Calculated properties

1. B on S's site in free-standing monolayer 2H-MoS2: r2SCAN+rVV10 (remark: a lower bound, as the guest's own compounds aren't counted; not checked against measurements) formation energy when neutral (Mo-rich, with B from α-B) 2.71 eV, formation energy when neutral (S-rich, with B from α-B) 4.10 eV